First-principles data

Zn3MnO4 [Pm-3m] by MACE-MPA-0 (machine-learned potential) → volume per atom 10.6 Å³ per atom
InGaAlAs3 [P3m1] by PBEsol → isotropic shear modulus μ (Hill approximation) 35.01 GPa, modulus of elasticity (Hill average) 88.97 GPa, second-order elastic constant C11 116.1 GPa, second-order elastic constant C12 40.13 GPa, second-order elastic constant C13 34.90 GPa
In4TeSeS2 [P3m1] by PBE+D3(BJ) → softest optical mode frequency at q = 0 (negative if unstable) 20.34 cm-1
Ca2ZrTiO6 [I4/m], in the Sr2ZrTiO6 lattice by PBEsol → average nearest-neighbor distance 2.095 Å, mean bond length between the Ca site and its 12 nearest neighbours 2.842 Å
NaLuS2 [R-3m], +4.5% uniaxial deformation along [1-100] by PBEsol → strain-induced change in total energy 12.98 meV atom⁻¹, uniaxial stress (+ tensile, − compressive) 4.428 GPa
Cd2STe [P3m1], +1.5% biaxial (0001) strain at constant perpendicular cell length by HSE06 → theoretical lowest direct bandgap 0.690 eV
Pb2ZnCl6 [I4/mmm] by PET-OMAD-S (machine-learned potential) → formation enthalpy -1.04 eV/atom
InBPAs [Pmm2] by PBEsol → volumetric mass density 5.133 g/cm3, average nearest-neighbor distance 2.197 Å